First-principles data

- reaction MoOCl4(g) + 2 HCHO(g) → Mo(s) + CO2(g) + CO(g) + 4 HCl(g): rev-vdW-DF2 (remark: this method missed its lab check, putting depositions too far uphill) electronic reaction energy 0.86 eV, reaction free energy with each gas at 1 bar (200 °C) -1.24 eV, reaction free energy with each gas at 1 bar (300 °C) -1.62 eV, reaction free energy with each gas at 1 bar (400 °C) -2.01 eV
- the reaction Rh(CH2CHCH2)(CO)2(g) → Rh(s) + 1/2 CH3CHCH2(g) + 1/2 CH2CCH2(g) + 2 CO(g): RPBE//rev-vdW-DF2 (remark: this method missed its lab check, putting depositions too far uphill) electronic reaction energy 1.66 eV, reaction free energy with each gas at 1 bar (200 °C) 0.17 eV, reaction free energy with each gas at 1 bar (300 °C) -0.11 eV, reaction free energy with each gas at 1 bar (400 °C) -0.39 eV
- the reaction Ru(C2H5)Cp(CO)2(g) + 8 O2(g) → Ru(s) + 9 CO2(g) + 5 H2(g): RPBE//rev-vdW-DF2 (remark: this method missed its lab check, putting depositions too far uphill) electronic reaction energy -31.71 eV, reaction free energy with each gas at 1 bar (200 °C) -34.88 eV, reaction free energy with each gas at 1 bar (300 °C) -35.41 eV, reaction free energy with each gas at 1 bar (400 °C) -35.95 eV